DFT results

compound; symmetry; case; method; remark; formation energy [eV per atom]; observed
1T-hafnium disulphide; #164; -; vdW-DF-cx; doubtful: it includes the strain energy of another functional's geometry; -1.83; -
Al1 Ga1 La2 O6; #148; -; SevenNet-l3i5 (machine-learned potential); -; -2.99; -
Ba2 Ca1 O12 Pb1 Ti4; #107; -; GGA-PBEsol; -; -3.01; -
La2 O6 Se1; #15; -; PBE+D3; doubtful: it includes the strain energy of another functional's geometry; -2.41; -
Mo2 Nb1 S3 Se5 W1; #6; -; r²SCAN+rVV10; doubtful: it includes the strain energy of another functional's geometry; -0.87; -
C3 Si1; #5; -; PET-MAD-S 1.6 (machine-learned potential); -; 1.00; -
Sc1 Si2 V1; #31; -; rSCAN; doubtful: it includes the strain energy of another functional's geometry; -0.63; -
F2 H1 K9 Te3; #164; -; PET-MAD-S 1.6 (machine-learned potential); -; -1.61; -
Ge4 S1 Se3; #6; -; rev-vdW-DF2; -; -0.28; -
Na2AuAs; Cmcm; -; PET-OMat-S (machine-learned potential); -; -0.50; -
Br1 Cl1 Hf2 N2; #160; 2D sheet, 1-layer slab; PBE+D3(BJ); -; -1.90; -
SnC2Si9; Cm; -; GGA-PBEsol; -; 0.35; -
Ni1 Ti2; #225; -; GGA-PBE; -; 0.04; Ni1 Ti2 (Fd-3m): formation enthalpy -83.68 kJ/mol (298 K)
C1 N2 Ta6; #162; -; LAK; doubtful: it includes the strain energy of another functional's geometry; -0.85; -
zircon-type yttrium orthophosphate; -; -; rSCAN; doubtful: it includes the strain energy of another functional's geometry; -3.28; -
Ge1 Ni1 Pd1; #156; -; PET-OMat-S (machine-learned potential); -; -0.30; -
Ag3 Li1; #139; -; PBE+D4; doubtful: it includes the strain energy of another functional's geometry; -0.08; -
δ-AuSn; P63/mmc; -; rev-vdW-DF2; doubtful: it includes the strain energy of another functional's geometry; -0.15; formation enthalpy -30.1 kJ/mol (NiAs type, 298 K)
Zn5SSe2Te2; Cm; -; PET-OMat-S (machine-learned potential); -; -0.61; -
Si5C3Sn2; Cm; -; r²SCAN; -; 0.30; -
tantalum tetratelluride; #124; -; LDA; doubtful: it includes the strain energy of another functional's geometry; -0.19; -
Pb3 S2 Se1; #164; -; GGA-PBEsol; -; -0.55; -
Hf4 N5 Zr1; #71; -; PET-OMat-S (machine-learned potential); -; -1.81; -
TiZrPTe2; C2/m; sheet, 1 layer; SevenNet-l3i5 (machine-learned potential); doubtful: it includes the strain energy of another functional's geometry; -1.02; -
Pd1 S6 Ta2; #12; -; PBE+D3(BJ); -; -0.96; -
Hf1 O6 Sr2 Ti1; #87; -; GGA-PBEsol; -; -3.39; -
Ga1 In1 Mg1 O4; #74; -; GGA-PBE; -; -1.98; -
BaSrRuSnO6; I-4; -; GGA-PBE; -; -1.93; -
Nb2 Pd1 Se6; -; 2D sheet; r²SCAN; doubtful: it includes the strain energy of another functional's geometry; -0.79; -
Hf2 S3 Se5 Sn2; #8; -; PET-OMat-S+D3(BJ) (machine-learned potential); -; -0.95; -
Al2 Co1 Ru1; #166; -; GGA-PBEsol; -; -0.63; -
Fe1 Mo1 P1; #62; -; optB88-vdW; doubtful: it includes the strain energy of another functional's geometry; -0.51; -